{"compound": "RaNb2O6", "space_group": "P21/c", "method": "r2SCAN meta-GGA", "hole mass (normal to the bc plane) [m_e]": 1.0, "hole mass (along c) [m_e]": 5.5, "hole mass (along b) [m_e]": 11}
{"compound": "RuAsP", "space_group": "Pmn21", "method": "r2SCAN meta-GGA", "gap slope with pressure [meV/GPa]": -0.3, "theoretical gap slope with log volume [eV]": 0.06, "theoretical least direct gap slope with log volume [eV]": -1.34, "hydrostatic bulk modulus [GPa]": 177}